When the (010) face of LaNi2Zn5 (Immm) (3.6 Å film) is calculated with DFT-PBEsol, the calculated band gap is 0.0 eV.